Calculated properties

amorphous Ca0.38Si0.32Al0.3O1.47 / r²SCAN (remark: a learned potential made the glass) / static relative permittivity: 9.59